Calculated properties

crystal  symmetry  case  theory  remark  result
Al(ads) on RhAl(110), mixed Al–Rh termination  -  surface cell area 1.01 nm²  optB88-vdW//rev-vdW-DF2  not checked against measurements  adlayer formation energy per adsorbate at 1.0/nm², with bulk Al as the reference state -0.64 eV; adlayer formation energy per adsorbate at 4.0/nm², with bulk Al as the reference state -0.57 eV; adlayer formation energy per adsorbate at 11.9/nm², with bulk Al as the reference state -0.43 eV; adlayer formation energy per adsorbate at 13.8/nm², with bulk Al as the reference state -0.39 eV; adlayer formation energy per adsorbate at 15.8/nm², with bulk Al as the reference state -0.35 eV
Ruddlesden-Popper Sr2HfO4  -  (001) film at 0% biaxial strain, space group P42/ncm  DD-PBE0 on r2SCAN+rVV10 geometries  not checked against measurements  calculated electronic band gap 6.12 eV
amorphous In-Ga-O with In:Ga = 1:1  -  Ga atom (bonded to 5 O; 3.16 Å from the defect) at an O vacancy (charge +2; the missing O was bonded to 1 In and 2 Ga; nearest metals Ga at 1.7 Å, Ga at 1.8 Å, In at 2.1 Å, Ga at 3.0 Å and Ga at 3.2 Å)  r2SCAN  such values missed their lab check; a learned potential made the glass  nuclear quadrupole coupling constant C_Q of ⁷¹Ga 13.8 MHz; electric field gradient asymmetry parameter 0.66
alpha-quartz SiO2  -  oxygen–hydrogen defect pair (O_i–H_i), C1-symmetric defect with net charge -1  r2SCAN  -  H-O bond distance at the defect site 0.957 Å; H···O distance from the defect H atom to the nearest acceptor it points toward 2.127 Å; length of the shortest O–Si bond at the defect center 1.580 Å; net spin magnetic moment 0 Bohr magnetons
two-atom system of uncharged H and As in free space  -  lowest electronic state found, relative to the separated-atom limit  scalar-relativistic Hartree-Fock  not checked against measurements  E_int at R = 0.25 Å 431.2 eV; E_int at R = 0.3 Å 281.4 eV; E_int at R = 0.35 Å 193.5 eV; E_int at R = 0.4 Å 139.2 eV; E_int at R = 0.45 Å 103.6 eV; E_int at R = 0.5 Å 78.90 eV
Rh3Te2  Cmcm  relaxed using the r2SCAN functional, a the shortest axis and b the longest  HSE06 + Boltzmann transport with a constant mean free path  the same calculation in r2SCAN missed its lab check; the mean Hall coefficient's sign depends on the scattering that is assumed; so anisotropic that a polycrystal's value can lie far from the mean  Hall carrier density at 295 K from the absolute value of the average Hall coefficient 6.92 ×10²² cm⁻³; Hall mobility at 295 K normalized to a 1 nm mean free path 0.553 cm2/V·s
hydroxylated monoclinic HfO2(001), with 7.6 bridging OH per nm²  -  band of the O-H stretch of hydrogen-bonded OH bonded to two Hf (the lower in wavenumber of 2 such; one mode per cell) at the reacting site after the step O-H* + SiMe3(NMe2) → O-SiMe3* + HNMe2, 1.1 nm² cell  r2SCAN+rVV10  not checked against measurements; the product may have lower forms  IR intensity per cell with the field normal to the surface 5.3 km/mol
lone ruthenium adatom on suspended monolayer 1H-WSe2 with one W vacancy and its entire first Se coordination shell of six atoms also vacant  -  -  RPBE on r2SCAN+rVV10 geometries  the same calculation in r2SCAN+rVV10 missed its lab check; the empty opening is metastable  E_sheet + E_free atom − E_sheet+atom at the most stable site 6.06 eV; energy at the most stable site relative to an adatom on the pristine sheet -4.46 eV